We ran HSE06 on r2SCAN geometries on the recoil ejection of H from the surface of H-modified Si(100) (10.2 H atoms/nm² added to the clean p(2×2) buckled-dimer surface) (kick along the outward normal to the H atom, which has 1 H-Si bond to the surface and is outermost, 1.18 nm² cell at 0 K) (remark: the same calculation in r2SCAN missed its lab check on differences between elements' cohesive energies) and found that its rigid dissociation energy for loss of neutral H (no atoms relaxed) is 3.48 eV.

When the recoil ejection of HfCl from the surface of aminated monoclinic HfO2(001), with 3.8 bridging NH2 and 3.8 bridging OH per nm², then modified (added HCl: 1.9 per nm²) (kick along the outward normal to the group HfCl as a whole with ligands that it shared with its neighbours, which has 6 Hf-O and 1 Cl-Hf bonds to the surface and whose Hf lies 3.18 Å below the highest atom, 1.06 nm² cell at 0 K) is calculated with r2SCAN+rVV10 on r2SCAN geometries (remark: not checked against measurements), the unrelaxed binding energy of HfCl (cost of removal as a neutral unit, all atoms fixed) is 22.79 eV.

We ran DFT-r2SCAN on the recoil ejection of Cl from the surface of initially adsorbate-free Mo(100) slab with Cl added at an areal density of 7.6 nm⁻² (kick along the outward normal to the Cl atom, which has 2 Cl-Mo bonds to the surface and is outermost, 0.79 nm² cell at 0 K) (remark: this method missed its lab check on differences between elements' cohesive energies) and found that its rigid dissociation energy for loss of neutral Cl (no atoms relaxed) is 4.40 eV.

We ran DFT-r2SCAN on the recoil ejection of O from the surface of bare bixbyite Y2O3(111) (kick along the outward normal to the O atom, which has 4 O-Y bonds to the surface and lies 1.36 Å below the highest atom, 1.94 nm² cell at 0 K) (remark: not checked against measurements) and found that its rigid dissociation energy for loss of neutral O (no atoms relaxed) is 9.51 eV.

When the recoil ejection of GeO from the surface of initially bare Ge(100), with buckled dimers (p(2×2)), then modified (added O: 1.6 per nm²) (kick along the outward normal to the group GeO as a whole with ligands that it shared with its neighbours, which has 3 Ge-Ge, 1 Ge-O and 1 O-Ge bonds to the surface and whose Ge lies 0.82 Å below the highest atom, 1.28 nm² cell at 0 K) is calculated with HSE06 on r2SCAN geometries (remark: the same calculation in r2SCAN missed its lab check on differences between elements' cohesive energies), the unrelaxed binding energy of GeO (cost of removal as a neutral unit, all atoms fixed) is 5.62 eV.

When the recoil ejection of O from the surface of reconstructed amorphous Al2O3 with F (kick along the outward normal to the O atom, which has 3 O-Al bonds to the surface and lies 1.41 Å below the highest atom, 1.11 nm² cell at 0 K) is calculated with DFT-r2SCAN (remark: not checked against measurements; a learned potential made the glass), the rigid dissociation energy for loss of neutral O (no atoms relaxed) is 10.00 eV.

We ran PBEsol on r2SCAN geometries on the recoil ejection of Ti(OH) from the surface of hydroxylated anatase TiO2(001), with 4.7 terminal OH per nm² (kick along the outward normal to the group Ti(OH) as a whole, which has 4 Ti-O bonds to the surface and whose Ti lies 2.25 Å below the highest atom, 1.28 nm² cell at 0 K) (remark: not checked against measurements) and found that its unrelaxed binding energy of Ti(OH) (cost of removal as a neutral unit, all atoms fixed) is 17.45 eV.